Calculated properties

1. rhombohedral CaB2HfO6 [R-3c]: r²SCAN lowest zone-center optical phonon frequency (negative if imaginary) 48.80 cm⁻¹, one-third of the trace of the high-frequency dielectric tensor 3.179, direction-averaged n(0) 1.783, linear birefringence (e-ray index minus o-ray index) -0.120
2. SrAgCuSi2 [I-4m2]: GGA-PBEsol lowest zone-center optical phonon frequency (negative if imaginary) 90.50 cm⁻¹, 300 K lattice-scattering resistivity in the basal plane 12.66 micro-ohm cm, c-axis electron-phonon resistivity at 300 K 8.356 micro-ohm cm, electron-phonon coupling parameter 0.295, electron mean free path λ (300 K) 12.80 nm
3. L12 Pt3Ti [Pm-3m]: PET-OMat-S (machine-learned potential) lowest zone-center optical phonon frequency (negative if imaginary) 101.2 cm⁻¹
4. monoclinic TaLuS4 [P2/c]: MACE-MPA-0 (machine-learned potential) lowest zone-center optical phonon frequency (negative if imaginary) 40.00 cm⁻¹
5. monoclinic ordered GaAs0.8Sb0.2 [Cm]: GFN1-xTB (tight binding) lowest zone-center optical phonon frequency (negative if imaginary) 36.34 cm⁻¹
6. cubic MoZnSrBaO6 [F-43m]: r²SCAN lowest zone-center optical phonon frequency (negative if imaginary) -69.45 cm⁻¹
7. AuInSn [P63mc]: PET-OMat-S (machine-learned potential) lowest zone-center optical phonon frequency (negative if imaginary) 29.48 cm⁻¹
8. Al5InAs6 [P-31m], -3% uniaxial strain along [1-100], other dimensions held: r²SCAN lowest zone-center optical phonon frequency (negative if imaginary) 59.22 cm⁻¹
9. Zn4CuSi [P4/mmm]: GGA-PBEsol lowest zone-center optical phonon frequency (negative if imaginary) 73.44 cm⁻¹, 300 K lattice-scattering resistivity in the basal plane 7.624 micro-ohm cm, c-axis electron-phonon resistivity at 300 K 8.746 micro-ohm cm, electron-phonon coupling parameter 0.414, electron mean free path λ (300 K) 13.86 nm
10. SrSnO3 [Imma], +6.75% shear strain between [001] and [100]: r²SCAN+D3(BJ)-ATM lowest zone-center optical phonon frequency (negative if imaginary) 25.04 cm⁻¹, one-third of the trace of the high-frequency dielectric tensor 3.969, direction-averaged n(0) 1.992
11. tetragonal GaZnAu2Ba [I-4m2]: PET-OMat-S (machine-learned potential) lowest zone-center optical phonon frequency (negative if imaginary) 48.99 cm⁻¹
12. CaGeN [P4/nmm]: HISS lowest zone-center optical phonon frequency (negative if imaginary) 136.4 cm⁻¹
13. tetragonal SnCu2MgTe4 [I-42m]: LDA lowest zone-center optical phonon frequency (negative if imaginary) 41.11 cm⁻¹
14. SrLa2Se2F4 [I4/mmm]: GGA-PBEsol lowest zone-center optical phonon frequency (negative if imaginary) 65.87 cm⁻¹
15. HfPdZn2 [P4/mmm]: HISS lowest zone-center optical phonon frequency (negative if imaginary) 80.57 cm⁻¹
16. Cu6SnWSe4S4 [Imm2]: HSE lowest zone-center optical phonon frequency (negative if imaginary) 49.44 cm⁻¹
17. rhombohedral Ag5H4F [R-3m]: GGA-PBEsol lowest zone-center optical phonon frequency (negative if imaginary) -391.2 cm⁻¹
18. tetragonal TaBa2O4 [I4/mmm]: GGA-PBEsol lowest zone-center optical phonon frequency (negative if imaginary) 92.31 cm⁻¹
19. VIr3 [Pm-3m], +3% uniaxial strain along [001]: SevenNet-l3i5 (machine-learned potential) lowest zone-center optical phonon frequency (negative if imaginary) 62.45 cm⁻¹
20. tetragonal ordered NaRbS0.5Se0.5 [P4mm]: PET-OMat-S (machine-learned potential) lowest zone-center optical phonon frequency (negative if imaginary) -91.63 cm⁻¹
21. Al5NP4 [I-4]: GFN1-xTB (tight binding) lowest zone-center optical phonon frequency (negative if imaginary) 133.6 cm⁻¹
22. tetragonal SnAu2BeS4 [I-4]: GGA-PBEsol lowest zone-center optical phonon frequency (negative if imaginary) -36.31 cm⁻¹
23. NbZrGe2As2 [P4mm]: optB88-vdW lowest zone-center optical phonon frequency (negative if imaginary) 96.27 cm⁻¹
24. orthorhombic TlIr5 [Cmmm], with the lattice vectors of Pt5Tl: r²SCAN lowest zone-center optical phonon frequency (negative if imaginary) 45.76 cm⁻¹